Calculations on CF-type CaAl2O4 (+3% biaxial strain in the (001) plane) with HSE06 yield a calculated bandgap of 6.96 eV.
With HSE06, we obtain for K2In (space group No. 191) a calculated bandgap of 0.00 eV.
With LC-ωPBE, we obtain for Cs2PtBi2 (space group No. 63) (on the lattice of Cs2PtSb2) a calculated bandgap of 4.91 eV.
With LDA, we obtain for CaCrCoC2 (space group No. 119) (spins parallel) a calculated bandgap of 0.00 eV.
Calculations on KAuH2S2 (space group Pm) with HSE06@PBE yield a calculated bandgap of 2.14 eV.
Calculations on CaPdAu (space group No. 74) (on the lattice of CaPdCu) with HISS yield a calculated bandgap of 0.00 eV.
With HSE12s, we obtain for SrZnTi2N4 (space group No. 99) a calculated bandgap of 1.18 eV.
With r²SCAN+D3(BJ), we obtain for Nb2GeSe2 (space group No. 166) (-1.2% uniaxial strain along [1-100]) a calculated bandgap of 0.00 eV.